r2SCAN meta-GGA gives a Ga atom (bonded to 4 O; to 5 O without the defect; 3.78 Å from the defect) at an O vacancy holding one H (charge -1; as H on metal; the missing O was bonded to 3 Ga and 1 Zn; nearest metals Ga at 1.6 Å, Ga at 1.7 Å, Ga at 2.3 Å, Zn at 2.6 Å and Ga at 3.4 Å) in amorphous Ga-Zn oxide (Ga:Zn = 5:1) (remark: not checked against measurements; a learned potential made the glass; metals trap two of the electrons; without the cell's charged background, about 0.2 eV higher per unit of positive charge; with the core hole its sign may differ) an initial-state Ga 1s binding-energy shift (relative to its element's mean in the defect-free film) of 0.22 eV and an initial-state Ga 1s binding-energy shift (relative to the same atom without the defect) of 0.11 eV.
r2SCAN meta-GGA predicts that a Ga atom (bonded to 6 O; 3.95 Å from the defect) at interstitial H (charge -1; as H on metal; nearest metals Ga at 1.5 Å, Ga at 2.4 Å, Ga at 3.1 Å, Ga at 3.2 Å and Ga at 3.3 Å) in amorphous Ga2O3 (remark: not checked against measurements; a learned potential made the glass; usually not the lowest form at this charge; without the cell's charged background, about 0.2 eV higher per unit of positive charge; with the core hole its sign may differ) has an initial-state Ga 1s binding-energy shift (relative to its element's mean in the defect-free film) of -0.42 eV and an initial-state Ga 1s binding-energy shift (relative to the same atom without the defect) of -0.10 eV.
r2SCAN meta-GGA predicts that a Ga atom (bonded to 4 O; to 5 O without the defect; 2.36 Å from the defect) at an O vacancy (charge 0; the missing O was bonded to 2 In and 2 Ga; nearest metals In at 2.0 Å, Ga at 2.0 Å, Ga at 2.4 Å, In at 2.9 Å and In at 3.4 Å) in amorphous InGaO_x (In/Ga = 1/1) (remark: not checked against measurements; a learned potential made the glass; with the core hole its sign may differ) has an initial-state Ga 1s binding-energy shift (relative to its element's mean in the defect-free film) of 0.24 eV and an initial-state Ga 1s binding-energy shift (relative to the same atom without the defect) of 0.38 eV.
r2SCAN meta-GGA predicts that a Ga atom (bonded to 4 O; 2.81 Å from the defect) at an O vacancy (charge +2; the missing O was bonded to 2 In and 1 Ga; nearest metals In at 2.2 Å, In at 2.3 Å, Ga at 2.8 Å, Ga at 3.3 Å and Ga at 3.5 Å) in amorphous InGaO_x (In/Ga = 1/2) (remark: not checked against measurements; a learned potential made the glass; includes a lasting rearrangement of the glass; without the cell's charged background, about 0.2 eV higher per unit of positive charge; with the core hole its sign may differ) has an initial-state Ga 1s binding-energy shift (relative to its element's mean in the defect-free film) of -0.09 eV and an initial-state Ga 1s binding-energy shift (relative to the same atom without the defect) of 0.28 eV.
r2SCAN meta-GGA predicts that a Ga atom (bonded to 5 O; 3.64 Å from the defect) at an O vacancy (charge 0; the missing O was bonded to 1 Ga and 2 Zn; nearest metals Ga at 1.5 Å, Zn at 1.5 Å, Zn at 2.1 Å, Ga at 3.2 Å and Zn at 3.4 Å) in amorphous GaZnO_x (Ga/Zn = 1/2) (remark: not checked against measurements; a learned potential made the glass; with the core hole its sign may differ) has an initial-state Ga 1s binding-energy shift (relative to its element's mean in the defect-free film) of 0.08 eV and an initial-state Ga 1s binding-energy shift (relative to the same atom without the defect) of 0.11 eV.
r2SCAN meta-GGA gives a Ga atom (bonded to 4 O; 3.13 Å from the defect) at interstitial H (charge -1; as a hydroxyl; nearest metals Zn at 2.3 Å, Ga at 2.5 Å, In at 2.7 Å, In at 3.0 Å and Ga at 3.1 Å) in a-InGaZnO (In:Ga:Zn = 2:3:1) (remark: not checked against measurements; a learned potential made the glass; it may ionize in a larger cell; metals trap two of the electrons, and in HSE06 such forms are almost never as stable as charge +1; includes a lasting rearrangement of the glass; without the cell's charged background, about 0.2 eV higher per unit of positive charge; with the core hole its sign may differ) an initial-state Ga 1s binding-energy shift (relative to its element's mean in the defect-free film) of -0.04 eV and an initial-state Ga 1s binding-energy shift (relative to the same atom without the defect) of 0.03 eV.
r2SCAN meta-GGA gives a Ga atom (bonded to 4 O; 3.18 Å from the defect) at an O vacancy holding one H (charge +1; as H on metal; the missing O was bonded to 1 Ga and 3 Zn; nearest metals Ga at 1.8 Å, Zn at 2.1 Å, Zn at 2.6 Å, Zn at 2.8 Å and Ga at 3.2 Å) in amorphous GaZnO_x (Ga/Zn = 1/5) (remark: not checked against measurements; a learned potential made the glass; without the cell's charged background, about 0.2 eV higher per unit of positive charge; with the core hole its sign may differ) an initial-state Ga 1s binding-energy shift (relative to its element's mean in the defect-free film) of -0.03 eV and an initial-state Ga 1s binding-energy shift (relative to the same atom without the defect) of 0.27 eV.
r2SCAN meta-GGA gives a Ga atom (bonded to 4 O; 3.27 Å from the defect) at an O vacancy (charge 0; the missing O was bonded to 3 Ga; nearest metals Ga at 1.6 Å, Ga at 2.5 Å, Zn at 2.6 Å, Ga at 2.6 Å and Ga at 3.3 Å) in a-InGaZnO (In:Ga:Zn = 1:3:2) (remark: not checked against measurements; a learned potential made the glass; with the core hole its sign may differ) an initial-state Ga 1s binding-energy shift (relative to its element's mean in the defect-free film) of 0.16 eV and an initial-state Ga 1s binding-energy shift (relative to the same atom without the defect) of -0.10 eV.
r2SCAN meta-GGA predicts that a Ga atom (bonded to 5 O; 2.52 Å from the defect) at interstitial H (charge -1; as a hydroxyl; nearest metals Ga at 2.5 Å, Ga at 2.5 Å, Ga at 2.8 Å, In at 2.8 Å and In at 3.0 Å) in a-InGaZnO (In:Ga:Zn = 1:2:1) (remark: not checked against measurements; a learned potential made the glass; it may ionize in a larger cell; metals trap two of the electrons, and in HSE06 such forms are almost never as stable as charge +1; includes a lasting rearrangement of the glass; without the cell's charged background, about 0.2 eV higher per unit of positive charge; with the core hole its sign may differ) has an initial-state Ga 1s binding-energy shift (relative to its element's mean in the defect-free film) of 0.08 eV and an initial-state Ga 1s binding-energy shift (relative to the same atom without the defect) of 0.16 eV.
r2SCAN meta-GGA predicts that a Ga atom (neighbours O at 1.81, 1.82, 1.84 and 1.86 Å; nearest metal Ga at 3.12 Å) in amorphous GaZnO_x (Ga/Zn = 2/1) (non-defective cell, melt-quench realization 8) (remark: not checked against measurements; a learned potential made the glass) has an initial-state Ga 1s binding-energy shift (relative to its element's mean in the defect-free film) of -0.03 eV.
r2SCAN meta-GGA gives a Ga atom (bonded to 4 O; 3.81 Å from the defect) at an O vacancy holding two H (charge 0; as two H on metals; the missing O was bonded to 3 Ga; nearest metals Ga at 1.9 Å, Ga at 2.0 Å, Ga at 2.1 Å, Ga at 3.7 Å and Ga at 3.9 Å) in amorphous InGaO_x (In/Ga = 1/5) (remark: not checked against measurements; a learned potential made the glass; with the core hole its sign may differ) an initial-state Ga 1s binding-energy shift (relative to its element's mean in the defect-free film) of -0.24 eV and an initial-state Ga 1s binding-energy shift (relative to the same atom without the defect) of 0.06 eV.
r2SCAN meta-GGA predicts that a Ga atom (with a share of the trapped electrons; neighbours O at 1.86, 1.89 and 1.92 Å; nearest metal In at 2.62 Å; 2.09 Å from the defect) at an O vacancy holding one H (charge -1; as H on metal; the missing O was bonded to 2 In, 1 Ga and 1 Zn; nearest metals Ga at 2.1 Å, In at 2.1 Å, Zn at 2.5 Å, In at 2.5 Å and In at 3.6 Å) in a-InGaZnO (In:Ga:Zn = 3:2:1) (remark: not checked against measurements; a learned potential made the glass; metals trap two of the electrons, and in HSE06 such forms are almost never as stable as charge +1; includes a lasting rearrangement of the glass; without the cell's charged background, about 0.2 eV higher per unit of positive charge; with the core hole its sign may differ) has an initial-state Ga 1s binding-energy shift (relative to its element's mean in the defect-free film) of 0.28 eV and an initial-state Ga 1s binding-energy shift (relative to the same atom without the defect) of 0.36 eV.
r2SCAN meta-GGA gives a Ga atom (neighbours O at 1.88, 1.92, 1.97 and 2.05 Å; H at 1.63 Å; nearest metal Zn at 2.97 Å; 1.63 Å from the defect) at an O vacancy with one H 4.1 Å away (charge -1; as H on metal; the missing O was bonded to 2 Ga and 1 Zn; the metals nearest to the vacant site are In at 2.0 Å, In at 2.1 Å, In at 2.4 Å, Ga at 2.8 Å and Ga at 3.5 Å) in amorphous InGaZnO4 (remark: not checked against measurements; a learned potential made the glass; it may ionize in a larger cell; metals trap two of the electrons, and in HSE06 such forms are almost never as stable as charge +1; without the cell's charged background, about 0.2 eV higher per unit of positive charge; with the core hole its sign may differ) an initial-state Ga 1s binding-energy shift (relative to its element's mean in the defect-free film) of -0.28 eV and an initial-state Ga 1s binding-energy shift (relative to the same atom without the defect) of 0.09 eV.
r2SCAN meta-GGA predicts that a Ga atom (bonded to 4 O; 3.81 Å from the defect) at interstitial H (charge +1; as a hydroxyl; nearest metals In at 2.7 Å, In at 2.8 Å, Zn at 2.9 Å, Zn at 2.9 Å and Ga at 3.1 Å) in a-InGaZnO (In:Ga:Zn = 1:1:2) (remark: not checked against measurements; a learned potential made the glass; without the cell's charged background, about 0.2 eV higher per unit of positive charge; with the core hole its sign may differ) has an initial-state Ga 1s binding-energy shift (relative to its element's mean in the defect-free film) of 0.06 eV and an initial-state Ga 1s binding-energy shift (relative to the same atom without the defect) of -0.07 eV.
r2SCAN meta-GGA predicts that a Ga atom (bonded to 5 O; to 6 O without the defect; 3.50 Å from the defect) at interstitial H (charge -1; as a hydroxyl; nearest metals Zn at 2.2 Å, Zn at 2.5 Å, Ga at 2.7 Å, Ga at 2.8 Å and Ga at 3.0 Å) in amorphous GaZnO_x (Ga/Zn = 1/1) (remark: not checked against measurements; a learned potential made the glass; metals trap two of the electrons; without the cell's charged background, about 0.2 eV higher per unit of positive charge; with the core hole its sign may differ) has an initial-state Ga 1s binding-energy shift (relative to its element's mean in the defect-free film) of 0.13 eV and an initial-state Ga 1s binding-energy shift (relative to the same atom without the defect) of 0.09 eV.
r2SCAN meta-GGA gives a Ga atom (bonded to 4 O; 3.37 Å from the defect) at an O vacancy holding one H (charge +1; as H on metal; the missing O was bonded to 2 In and 1 Ga; nearest metals Ga at 1.8 Å, In at 2.1 Å, In at 2.6 Å, In at 3.2 Å and In at 3.7 Å) in a-InGaZnO (In:Ga:Zn = 3:1:1) (remark: not checked against measurements; a learned potential made the glass; without the cell's charged background, about 0.2 eV higher per unit of positive charge; with the core hole its sign may differ) an initial-state Ga 1s binding-energy shift (relative to its element's mean in the defect-free film) of 0.03 eV and an initial-state Ga 1s binding-energy shift (relative to the same atom without the defect) of 0.06 eV.
r2SCAN meta-GGA predicts that a Ga atom (neighbours O at 1.80, 1.80 and 1.81 Å; H at 1.67 Å; nearest metal Ga at 3.05 Å; 1.67 Å from the defect) at an O vacancy holding two H (charge 0; as two H on metals; the missing O was bonded to 2 Ga and 1 Zn; nearest metals Ga at 1.8 Å, Ga at 1.9 Å, Zn at 2.5 Å, Ga at 2.6 Å and Zn at 3.2 Å) in a-InGaZnO (In:Ga:Zn = 1:3:6) (remark: not checked against measurements; a learned potential made the glass; with the core hole its sign may differ) has an initial-state Ga 1s binding-energy shift (relative to its element's mean in the defect-free film) of 0.28 eV and an initial-state Ga 1s binding-energy shift (relative to the same atom without the defect) of 0.75 eV.
r2SCAN meta-GGA predicts that a Ga atom (bonded to 5 O; 3.49 Å from the defect) at interstitial H (charge -1; as a hydroxyl; nearest metals Zn at 2.4 Å, Ga at 2.4 Å, Ga at 2.4 Å, Ga at 2.5 Å and Ga at 2.7 Å) in a-InGaZnO (In:Ga:Zn = 1:4:1) (remark: not checked against measurements; a learned potential made the glass; metals trap two of the electrons, and in HSE06 such forms are almost never as stable as charge +1; includes a lasting rearrangement of the glass; without the cell's charged background, about 0.2 eV higher per unit of positive charge; with the core hole its sign may differ) has an initial-state Ga 1s binding-energy shift (relative to its element's mean in the defect-free film) of 0.06 eV and an initial-state Ga 1s binding-energy shift (relative to the same atom without the defect) of 0.00 eV.
r2SCAN meta-GGA predicts that a Ga atom (bonded to 4 O; 2.94 Å from the defect) at an O vacancy holding one H (charge -1; as H on metal; the missing O was bonded to 2 In, 1 Ga and 1 Zn; nearest metals Zn at 2.0 Å, In at 2.2 Å, In at 2.3 Å, Ga at 2.5 Å and Ga at 3.3 Å) in a-InGaZnO (In:Ga:Zn = 4:1:1) (remark: not checked against measurements; a learned potential made the glass; it may ionize in a larger cell; metals trap two of the electrons, and in HSE06 such forms are almost never as stable as charge +1; without the cell's charged background, about 0.2 eV higher per unit of positive charge; with the core hole its sign may differ) has an initial-state Ga 1s binding-energy shift (relative to its element's mean in the defect-free film) of -0.07 eV and an initial-state Ga 1s binding-energy shift (relative to the same atom without the defect) of -0.10 eV.
r2SCAN meta-GGA gives a Ga atom (with a share of the trapped electrons; neighbours O at 1.84, 1.86 and 1.94 Å; nearest metal In at 2.76 Å; 1.69 Å from the defect) at an O vacancy (charge 0; the missing O was bonded to 2 In, 1 Ga and 1 Zn; nearest metals In at 1.4 Å, Ga at 1.7 Å, In at 2.5 Å, Zn at 2.6 Å and In at 3.5 Å) in a-InGaZnO (In:Ga:Zn = 10:1:1) (remark: not checked against measurements; a learned potential made the glass; with the core hole its sign may differ) an initial-state Ga 1s binding-energy shift (relative to its element's mean in the defect-free film) of -0.05 eV and an initial-state Ga 1s binding-energy shift (relative to the same atom without the defect) of 0.27 eV.
r2SCAN meta-GGA predicts that a Ga atom (bonded to 4 O; to 5 O without the defect; 3.56 Å from the defect) at an O vacancy holding one H (charge -1; as H on metal; the missing O was bonded to 2 In and 2 Zn; nearest metals In at 1.6 Å, In at 2.0 Å, Zn at 2.1 Å, Zn at 3.2 Å and Zn at 3.5 Å) in a-InGaZnO (In:Ga:Zn = 5:1:3) (remark: not checked against measurements; a learned potential made the glass; metals trap two of the electrons, and in HSE06 such forms are almost never as stable as charge +1; without the cell's charged background, about 0.2 eV higher per unit of positive charge; with the core hole its sign may differ) has an initial-state Ga 1s binding-energy shift (relative to its element's mean in the defect-free film) of -0.19 eV and an initial-state Ga 1s binding-energy shift (relative to the same atom without the defect) of 0.07 eV.